## Si5CGe4 in R3m, -1% uniaxial strain along [0001]
r2SCAN meta-GGA results
density of states within about 0.2 eV of the Fermi energy: 0.052 states/eV per atom
ΔE vs. the undeformed cell: 1.306 meV atom⁻¹
uniaxial stress σ (positive in tension): -2.131 GPa

## ordered Hf0.4Zr0.2Ti0.4N in No. 44
LAK results
density of states within about 0.2 eV of the Fermi energy: 0.381 states/eV per atom

## Fe4Co3Ni in No. 123, +0.5% uniaxial strain along [110]
DFT (PBE) results
density of states within about 0.2 eV of the Fermi energy: 1.004 states/eV per atom
spin polarisation near the Fermi level: -71.15 %
maximum local spin moment: 2.820 μ_B
ΔE vs. the undeformed cell: 0.029 meV atom⁻¹
uniaxial stress σ (positive in tension): 0.228 GPa

## MnNi2P in No. 225
DFT-LDA results
density of states within about 0.2 eV of the Fermi energy: 0.566 states/eV per atom
average vF: 3.991 10⁵ m/s
spin polarisation near the Fermi level: 5.34 %
maximum local spin moment: 3.512 μ_B

## post-perovskite calcium iridate, at 8 GPa
r2SCAN meta-GGA results
remark: doubtful
density of states within about 0.2 eV of the Fermi energy: 0.284 states/eV per atom
maximum local spin moment: 0.620 μ_B

## YGa3 in No. 221
DFT (PBEsol) results
density of states within about 0.2 eV of the Fermi energy: 0.397 states/eV per atom

## Mg6As3Bi in R-3m, +1.5% biaxial strain in the (0001) plane, other dimensions held
DFT (PBE) results
density of states within about 0.2 eV of the Fermi energy: 0.210 states/eV per atom

## Mn2Sb2Te5 in No. 164, spins ferromagnetic
rev-vdW-DF2 results
density of states within about 0.2 eV of the Fermi energy: 0.278 states/eV per atom
spin polarisation near the Fermi level: 12.85 %
maximum local spin moment: 4.128 μ_B

## MoZrN2 in P-6m2, on the lattice of HfZrN2
DFT (PBEsol) results
density of states within about 0.2 eV of the Fermi energy: 0.697 states/eV per atom
average vF: 3.202 10⁵ m/s

## Li3Ti2Ir3B in No. 160
DFT-LDA results
density of states within about 0.2 eV of the Fermi energy: 0.653 states/eV per atom
maximum local spin moment: 0.002 μ_B

## ordered Si2.5Ge0.5C2 in No. 160
PBE+rVV10L results
remark: doubtful
density of states within about 0.2 eV of the Fermi energy: 0.123 states/eV per atom

## titanium(IV) selenide (TiSe2), free-standing 2D crystal
PW91 results
density of states within about 0.2 eV of the Fermi energy: 0.244 states/eV per atom

## MoW2NbC4 in No. 25, on the lattice of CrW2NbC4
DFT (PBEsol) results
density of states within about 0.2 eV of the Fermi energy: 0.343 states/eV per atom

## Si7C in No. 215, +3% uniaxial strain along [001], other dimensions held
LAK results
density of states within about 0.2 eV of the Fermi energy: 0.014 states/eV per atom

## Co2HfSi2 in No. 139, +0.8% biaxial strain in the (001) plane
DFT (PBEsol) results
density of states within about 0.2 eV of the Fermi energy: 0.547 states/eV per atom
ΔE vs. the undeformed cell: 1.953 meV atom⁻¹
mean biaxial stress (tension positive): 2.688 GPa

## GeSiCSn in P3m1
LDA+SOC results
density of states within about 0.2 eV of the Fermi energy: 0.227 states/eV per atom

## W2AuAl5 in No. 123
DFT (PBE) results
remark: doubtful
density of states within about 0.2 eV of the Fermi energy: 0.206 states/eV per atom

## IrCo5 in No. 65, -3% uniaxial strain along [100]
DFT (PBEsol) results
density of states within about 0.2 eV of the Fermi energy: 1.417 states/eV per atom
spin polarisation near the Fermi level: -28.26 %
maximum local spin moment: 1.542 μ_B
ΔE vs. the undeformed cell: 5.948 meV atom⁻¹
uniaxial stress σ (positive in tension): -5.661 GPa

## WHfS3Se in P3m1
DFT-LDA results
density of states within about 0.2 eV of the Fermi energy: 0.165 states/eV per atom

## KLaRu2O6 in No. 123, +3.6% shear strain between [110] and [001]
AM05 results
density of states within about 0.2 eV of the Fermi energy: 0.703 states/eV per atom

## antiperovskite Cr3GaN, +3% uniaxial strain along [111]
TPSS results
density of states within about 0.2 eV of the Fermi energy: 1.028 states/eV per atom

## TiW2HfSi4 in Pmm2, +2.4% biaxial strain in the (001) plane
DFT-LDA results
density of states within about 0.2 eV of the Fermi energy: 0.429 states/eV per atom
ΔE vs. the undeformed cell: 18.31 meV atom⁻¹
mean biaxial stress (tension positive): 7.665 GPa

## BaNaAl8 in No. 12, on the lattice of BaSrAl8
AM05 results
remark: doubtful
density of states within about 0.2 eV of the Fermi energy: 0.281 states/eV per atom

## Ac2ZnSn in No. 225, +1% biaxial strain in the (001) plane, other dimensions held
DFT (PBEsol) results
density of states within about 0.2 eV of the Fermi energy: 0.900 states/eV per atom
average vF: 3.706 10⁵ m/s
ΔE vs. the undeformed cell: 2.065 meV atom⁻¹
mean biaxial stress (tension positive): 0.996 GPa

## CoPtPd2Si4 in No. 6
revPBE results
density of states within about 0.2 eV of the Fermi energy: 0.267 states/eV per atom

## Si3C2 in Cm, +1.6% uniaxial strain along [010]
DFT (PBEsol) results
density of states within about 0.2 eV of the Fermi energy: 0.153 states/eV per atom

## RbLaCuO3 in No. 44, at 4 GPa
revTPSS results
density of states within about 0.2 eV of the Fermi energy: 0.146 states/eV per atom

## trizinc diphosphide (Zn3P2) in No. 224
DFT-LDA results
density of states within about 0.2 eV of the Fermi energy: 0.145 states/eV per atom

## VPtSe2Te2 in No. 10, on the lattice of TaPtSe2Te2
vdW-DF2 results
density of states within about 0.2 eV of the Fermi energy: 0.593 states/eV per atom
spin polarisation near the Fermi level: 45.07 %
maximum local spin moment: 1.645 μ_B

## lanthanum monoarsenide (LaAs) in No. 225, on the lattice of LaP
RPBE results
remark: doubtful
density of states within about 0.2 eV of the Fermi energy: 0.095 states/eV per atom

## Fe2GaN3 in No. 44, -1.2% biaxial strain in the (100) plane
DFT (PBE) results
density of states within about 0.2 eV of the Fermi energy: 0.537 states/eV per atom
ΔE vs. the undeformed cell: 3.202 meV atom⁻¹
mean biaxial stress (tension positive): -4.187 GPa

## ordered NiGe0.25Si0.75 in No. 146
vdW-DF-cx results
density of states within about 0.2 eV of the Fermi energy: 0.357 states/eV per atom